DFT results

r²SCAN+rVV10 run on monoclinic P21/c Hf0.5Zr0.5O2 doped with 6.25% Si on the cation sites, coherent with the (001) plane of the polar phase at -2% biaxial strain, in its own most stable orientation, one SQS supercell (Hf15Zr15Si2O64) (remark: the monoclinic phase is strongly distorted) finished: mean Born dynamical charge of Si = 4.12 e, mean Born dynamical charge of Hf = 5.18 e, mean Born dynamical charge of Zr = 5.26 e, mean Born dynamical charge of O = -2.57 e